DFT results

Q: What does HSE06 hybrid DFT give for ScSbS3 in Pnma?
A: The E_f is -1.21 eV/atom.

Task: estimate the r2SCAN meta-GGA result for Ga₂Ti₅N₃ in R-3m, rhombohedral.
Answer: E_f -1.45 eV/atom

Task: estimate the r2SCAN meta-GGA result for Pd₄Cu₃ in C2/m, monoclinic.
Answer: E_f -0.02 eV/atom

Task: estimate the r2SCAN meta-GGA result for Ni23B6 in Fm-3m.
Answer: E_f -0.17 eV/atom

Q: What does HSE06 hybrid DFT give for CaTl₂P₂ in P6₃/mmc, hexagonal?
A: The E_f is -0.40 eV/atom.

Q: What does r2SCAN meta-GGA give for Y₃As₂Te in I4/mmm, tetragonal?
A: The E_f is -1.74 eV/atom.

Task: estimate the r2SCAN meta-GGA result for SrRu₃O₉ in P2₁/m, monoclinic.
Answer: E_f -1.38 eV/atom

Q: What does r2SCANh give for Zn2GeSiN4 in P21?
A: The E_f is -0.67 eV/atom.

Q: What does r2SCAN meta-GGA give for CsCu₃S₂ in C2/m, monoclinic?
A: The E_f is -0.58 eV/atom.

Task: estimate the r2SCAN meta-GGA result for L10 FePd in P4/mmm.
Answer: E_f -0.10 eV/atom

Task: estimate the r2SCAN meta-GGA result for Ba₆Sc₂Al₄O₁₅ in Cc, monoclinic.
Answer: E_f -3.23 eV/atom

Q: What does r2SCAN meta-GGA give for GaAl₄As₅ in Imm2, orthorhombic?
A: The E_f is -0.59 eV/atom.

Task: estimate the r2SCAN meta-GGA result for Zn3MoN4 in Pmn21.
Answer: E_f -0.36 eV/atom

Task: estimate the r2SCAN meta-GGA result for Ta₃Nb₂Re in Cmmm, orthorhombic.
Answer: E_f -0.18 eV/atom

Q: What does revTPSS give for Co₆Al₁₉ in C2/m, monoclinic?
A: The E_f is -0.36 eV/atom.

Task: estimate the r2SCAN meta-GGA result for Ni₃RhGe₄ in P2₁/m, monoclinic.
Answer: E_f -0.34 eV/atom

Task: estimate the r2SCAN meta-GGA result for orthorhombic zinc tantalate.
Answer: E_f -2.79 eV/atom

Q: What does r2SCAN meta-GGA give for LaNiAg in Cmcm, orthorhombic?
A: The E_f is -0.27 eV/atom.

Task: estimate the r2SCAN meta-GGA result for Sc5Te8 in C2/m.
Answer: E_f -1.36 eV/atom

Task: estimate the HSE06 hybrid DFT result for Cs₆Cr₂O₇ in P2₁/c, monoclinic.
Answer: E_f -1.71 eV/atom

Q: What does r2SCAN meta-GGA give for Zr₅C₃N₂ in R-3m, rhombohedral?
A: The E_f is -1.43 eV/atom.

Q: What does r2SCAN meta-GGA give for chalcopyrite MgSnAs₂?
A: The E_f is -0.42 eV/atom.

Task: estimate the r2SCAN+rVV10 result for Na6GaAs3 in P21/c.
Answer: E_f -0.53 eV/atom

Q: What does r2SCAN meta-GGA give for Hf₂MoIn in Fm-3m, cubic?
A: The E_f is -0.16 eV/atom.